First-principles data

Compound; Case; Functional; Remark; Result
fcc Ir(111) under a thin melt-quenched SiC layer; layer of 45 atoms per nm², mean of 2 samples, 102 Å² surface cell; PBEsol + SOC + Boltzmann transport; "the same calculation in r2SCAN missed its lab check; a learned potential made the layer"; "diffuseness 1 - p of electron scattering (share of drift momentum lost, 0 if specular) 0.754; added resistivity times thickness per surface of a thick film 4.70 μΩ cm nm"
the gas-phase dissociation MoSF2 → MoF2 + S; -; CCSD(T)//ωB97X-D3(BJ); "not checked against measurements; some of this molecule's thresholds have a large triples correction"; bond dissociation energy at 0 K 4.70 eV